## LaY₃Pd₄O₁₀ (Pm), +2.4% biaxial strain in the (001) plane
PET-MAD-S 1.6 (machine-learned potential) results
energy relative to the unstrained cell: 9.729 meV/atom
mean in-plane stress, positive in tension: 4.721 GPa

## gallium orthotantalate (Cmmm), +1% uniaxial strain along [010]
MS2 results
energy relative to the unstrained cell: 0.822 meV/atom
uniaxial stress, positive in tension: 1.905 GPa